r2SCAN run on Mg8Au2In3 (Cmmm) finished: resistivity times mean free path along worst axis = 18.9 ×10⁻¹⁶ Ω m²
r2SCAN run on Y2AuZn3Ga4 (P-4m2) finished: resistivity times mean free path along worst axis = 20.0 ×10⁻¹⁶ Ω m²
r2SCAN run on monoclinic Fe2SnSb2 (C2/c, monoclinic) finished: resistivity times mean free path along worst axis = 35.0 ×10⁻¹⁶ Ω m²
r2SCAN run on tetragonal CaCo2N2 (I4/mcm, tetragonal) finished: resistivity times mean free path along worst axis = 276 ×10⁻¹⁶ Ω m²
r²SCAN+rVV10 run on triclinic Tb10B2Br15 (P-1, triclinic) finished: resistivity times mean free path along worst axis = 194 ×10⁻¹⁶ Ω m²
r2SCAN run on hexagonal BaMg2In3 (P63/mmc, hexagonal) finished: resistivity times mean free path along worst axis = 23.7 ×10⁻¹⁶ Ω m²
r2SCAN run on LaIr3Ge2 (P6/mmm) finished: resistivity times mean free path along worst axis = 38.6 ×10⁻¹⁶ Ω m²
r2SCAN run on tetragonal La5Ni2Ge (I4/mcm, tetragonal) finished: resistivity times mean free path along worst axis = 46.6 ×10⁻¹⁶ Ω m²
r2SCAN run on ErCuSb2 (P4/nmm) finished: resistivity times mean free path along worst axis = 52.5 ×10⁻¹⁶ Ω m²
r2SCAN run on monoclinic LaAg2Sn2 (C2/m, monoclinic) finished: resistivity times mean free path along worst axis = 37.3 ×10⁻¹⁶ Ω m²
r2SCAN run on rhombohedral IrPd3Al4 (R3, rhombohedral) finished: resistivity times mean free path along worst axis = 17.4 ×10⁻¹⁶ Ω m²
r2SCAN run on orthorhombic TaW3B4 (Pmm2, orthorhombic) finished: resistivity times mean free path along worst axis = 11.2 ×10⁻¹⁶ Ω m²
r2SCAN run on rhombohedral Ba7Ga10 (R-3m, rhombohedral) finished: resistivity times mean free path along worst axis = 99.3 ×10⁻¹⁶ Ω m², spin polarisation of current = 20 %
r2SCAN run on MnCu6Al (P-6m2) finished: resistivity times mean free path along worst axis = 18.8 ×10⁻¹⁶ Ω m²
r2SCAN run on hexagonal Zn3Al4 (P6/mmm, hexagonal) finished: resistivity times mean free path along worst axis = 8.09 ×10⁻¹⁶ Ω m²
r2SCAN run on orthorhombic ScRhSb (Pnma, orthorhombic) finished: resistivity times mean free path along worst axis = 38.7 ×10⁻¹⁶ Ω m²
r2SCAN run on Pd6Ag5Sb (Immm) finished: resistivity times mean free path along worst axis = 19.0 ×10⁻¹⁶ Ω m²
r2SCAN run on triclinic Zr13Rh2 (P-1, triclinic) finished: resistivity times mean free path along worst axis = 24.6 ×10⁻¹⁶ Ω m²
r2SCAN run on tetragonal Ta4FeAl (P4/mcc, tetragonal) finished: resistivity times mean free path along worst axis = 32.6 ×10⁻¹⁶ Ω m²
r2SCAN run on La3Ir3Ga2 (Cmcm) finished: resistivity times mean free path along worst axis = 61.1 ×10⁻¹⁶ Ω m²
r2SCAN run on tetragonal ScHf2Co2 (P4/mbm, tetragonal) finished: resistivity times mean free path along worst axis = 23.7 ×10⁻¹⁶ Ω m²
r2SCAN run on orthorhombic Y4Pd3Sn (Pmm2, orthorhombic) finished: resistivity times mean free path along worst axis = 52.1 ×10⁻¹⁶ Ω m²
r2SCAN run on tetragonal LaPtAs (I41md, tetragonal) finished: resistivity times mean free path along worst axis = 82.1 ×10⁻¹⁶ Ω m²
r2SCAN run on tetragonal Y2Pd3AuSi4 (P-4m2, tetragonal) finished: resistivity times mean free path along worst axis = 21.0 ×10⁻¹⁶ Ω m²
r2SCAN run on tetragonal HfTi2As2 (P4/mbm, tetragonal) finished: resistivity times mean free path along worst axis = 27.9 ×10⁻¹⁶ Ω m²
r2SCAN run on orthorhombic Hf2TiAl (Pmma, orthorhombic) finished: resistivity times mean free path along worst axis = 39.5 ×10⁻¹⁶ Ω m²
r2SCAN run on monoclinic Cu2Au8Ga (C2/m, monoclinic) finished: resistivity times mean free path along worst axis = 11.6 ×10⁻¹⁶ Ω m²
r²SCAN+rVV10 run on monoclinic LiLa2Te4 (P21/m, monoclinic) finished: resistivity times mean free path along worst axis = 512 ×10⁻¹⁶ Ω m²
r2SCAN run on orthorhombic La3Mg3In8 (Immm, orthorhombic) finished: resistivity times mean free path along worst axis = 43.7 ×10⁻¹⁶ Ω m²
r²SCAN+rVV10 run on monoclinic MnVSe4 (C2/m, monoclinic) finished: resistivity times mean free path along worst axis = 74.8 ×10⁻¹⁶ Ω m², spin polarisation of current = 31 %
r2SCAN run on orthorhombic Sc3Ni2Zn9 (Immm, orthorhombic) finished: resistivity times mean free path along worst axis = 15.8 ×10⁻¹⁶ Ω m²
r2SCAN run on tetragonal MgPt7Ge2 (I4/mmm, tetragonal) finished: resistivity times mean free path along worst axis = 17.3 ×10⁻¹⁶ Ω m²